Computed values

Q: What does ωB97X-D3(BJ) give for gaseous LaCl3(PH3)⁻ (doublet, anion of: trichloro(phosphine)lanthanum)?
A: The Hirshfeld spin population of the coordinated phosphine is 0.14.